Simulation summary

| Crystal | Space group | Functional | Result |
|---|---|---|---|
| AuCaSb | P6_3/mmc | r2SCAN | electric field gradient V_zz at Au 35.3 ×10²¹ V/m²; Au-site field-gradient asymmetry parameter 0.00 |
| Mn2AcO6 | P-31m | HSE06 | computed band gap 0.35 eV |